{"formula": "BeCd2O3(110) slab", "sg": "Cmc21", "case": "d_slab = 10.0 Å", "xc": "HSE", "computed band gap [eV]": 1.76}
{"formula": "BaSrAg6In", "sg": "P3m1", "xc": "HSE", "computed band gap [eV]": 0.00}
{"formula": "Ba6Sr8Ni", "sg": "R-3", "case": "(0001) surface, 13.9 Å film", "xc": "GGA-PBEsol", "computed band gap [eV]": 0.00}
{"formula": "Ta2Nb3Ge", "sg": "Cmmm", "xc": "GGA-PBEsol", "computed band gap [eV]": 0.00}
{"formula": "Rb2NiBr5(100) slab", "sg": "I4mm", "case": "d_slab = 11.1 Å", "xc": "r²SCAN", "computed band gap [eV]": 0.62}
{"formula": "Sc2TiO5(001) slab", "sg": "Cmcm", "case": "d_slab = 5.0 Å", "xc": "PBEsol+DMFT", "computed band gap [eV]": 4.44}
{"formula": "Nb2MoSi2", "sg": "P4/mbm", "xc": "HSE", "computed band gap [eV]": 0.00}
{"formula": "IrPt3Ni3", "sg": "R-3", "xc": "LDA", "computed band gap [eV]": 0.00}